First-principles data

## tetragonal BaCrS2 in P4/nmm, #129, -3% isotropic strain within the (001) plane
r2SCAN+SOC results
magnetic moment per atom: 1.0 μB per atom

## tetragonal CoCuTi in I4mm, #107, +2.4% isotropic strain within the (001) plane
r²SCAN results
magnetic moment per atom: 0.2 μB per atom

## cubic CrHf8Ir4V3 in Pm-3m, #221
r²SCAN results
magnetic moment per atom: 0.4 μB per atom

## NiTa2Cl12 in P-1
PBEsol+SOC results
magnetic moment per atom: 0.1 μB per atom

## orthorhombic MnNi4Pt in Cmmm, #65
r²SCAN results
magnetic moment per atom: 1.2 μB per atom

## monoclinic AgO8P2Rh in C2/m, #12
HSE06 results
magnetic moment per atom: 0.0 μB per atom

## tetragonal Co4Ni3Pd2Pt in P4mm, #99, at a pressure of 15 GPa
v2-sregTM results
magnetic moment per atom: 1.0 μB per atom

## tetragonal Co2PtSc in P4/mmm, #123, 90-degree spiral spin configuration
LDA results
magnetic moment per atom: 0.0 μB per atom